First-principles data

Crystal & Symmetry & System & Theory & Result & measured \\
\hline
Zr₂GeSi₃ & C2 & - & r²SCAN & electronic density of states near the Fermi level (within about 0.2 eV) 0.305 states/eV per atom & - \\
Pt₂GeSi & Pmn2₁ & - & PBEsol & electronic density of states near the Fermi level (within about 0.2 eV) 0.237 states/eV per atom & - \\
La2TiFeO6 & P4/mmm & - & r²SCAN & electronic density of states near the Fermi level (within about 0.2 eV) 0.236 states/eV per atom; spin polarisation in the vicinity of the Fermi level -66.40 %; largest single-site spin moment (m_max) 3.690 Bohr magnetons & - \\
body-centered cubic silver & - & - & PBEsol & electronic density of states near the Fermi level (within about 0.2 eV) 0.279 states/eV per atom; average electron speed at the Fermi level 13.75 10⁵ m/s; energy per atom referenced to the R-3m structure 29.50 meV/atom & - \\
HfWN₂ & P-6m2 & +2.25% shear strain between [0001] and [11-20] & PBE & electronic density of states near the Fermi level (within about 0.2 eV) 0.158 states/eV per atom; average electron speed at the Fermi level 2.615 10⁵ m/s; energy relative to the unstrained structure 3.120 meV/atom; shear stress τ 4.000 GPa & - \\
Ti₂W₃ & Fmmm & - & PBE & electronic density of states near the Fermi level (within about 0.2 eV) 1.151 states/eV per atom & - \\
Ru₃Co₃Ni & R3m & +3% uniaxial strain along [0001], other dimensions held & PBEsol & electronic density of states near the Fermi level (within about 0.2 eV) 1.452 states/eV per atom; spin polarisation in the vicinity of the Fermi level -23.49 %; largest single-site spin moment (m_max) 1.534 Bohr magnetons; energy relative to the unstrained structure 14.35 meV/atom; uniaxial stress (tension positive) 12.77 GPa & - \\
sulfur (S) & Pm-3m & - & vdW-DF-cx & electronic density of states near the Fermi level (within about 0.2 eV) 0.463 states/eV per atom; isotropic shear modulus μ (Hill approximation) 17.73 GPa; VRH Young's modulus 50.01 GPa; elastic tensor component C11 144.3 GPa; elastic tensor component C12 67.13 GPa; elastic tensor component C44 9.90 GPa & S (Fddd): Young's modulus = 19.5 GPa; S (orthorhombic, Fddd): shear modulus = 5.3 GPa (single crystal, 298 K, isotropic average) \\